DFT results

According to r2SCAN+rVV10, I4/mmm In (101)/I4$_{1}$/a BaMoO$_{4}$ (001) (remark: this method failed a lab check: work of separation) has an ideal work of separation (W$_{sep}$) of 0.379 J/m².
At the r2SCAN+rVV10 level, Fm$\bar{3}$m BaF$_{2}$ (110)/Fm$\bar{3}$m MgO (100) shows an ideal work of separation (W$_{sep}$) of 0.564 J/m², a minimum distance across the interface d$_{min}$ of 2.29 Å and a dipole potential step across the interface of -1.75 eV.
At the r2SCAN+rVV10 level, Fm$\bar{3}$m ThSe (100)/F$\bar{4}$3m AlSb (110) (remark: this method failed a lab check: work of separation) shows an ideal work of separation (W$_{sep}$) of 1.02 J/m².
At the r2SCAN+rVV10 level, R$\bar{3}$m BaSiF$_{6}$ (10$\bar{1}$0)/Fm$\bar{3}$m Cs$_{2}$SnCl$_{6}$ (100), coincidence cell 2 shows an ideal work of separation (W$_{sep}$) of 0.389 J/m², a minimum distance across the interface d$_{min}$ of 2.89 Å and a dipole potential step across the interface of 0.667 eV.
At the r2SCAN+rVV10 level, P6$_{3}$/mmc Ru (0001)/Fm$\bar{3}$m CoSi$_{2}$ (111) shows an ideal work of separation (W$_{sep}$) of 4.42 J/m², a minimum distance across the interface d$_{min}$ of 2.27 Å and a contact potential of -0.162 eV.
According to r2SCAN+rVV10, Pnma SrHfO$_{3}$ (101)/Pnma CsPbBr$_{3}$ (010) has an ideal work of separation (W$_{sep}$) of 1.03 J/m², a minimum distance across the interface d$_{min}$ of 2.42 Å and a dipole potential step across the interface of -1.24 eV.
At the r2SCAN+rVV10 level, P$\bar{3}$m1 MgO$_{2}$H$_{2}$ (0001)/P6$_{3}$mc CdSe (10$\bar{1}$0) shows an ideal work of separation (W$_{sep}$) of 0.216 J/m², a minimum distance across the interface d$_{min}$ of 2.51 Å and a dipole potential step across the interface of -0.499 eV.
At the r2SCAN+rVV10 level, Fd$\bar{3}$m ZrMo$_{2}$ (110)/Fm$\bar{3}$m HgF$_{2}$ (110) (remark: this method failed a lab check: work of separation) shows an ideal work of separation (W$_{sep}$) of 5.06 J/m².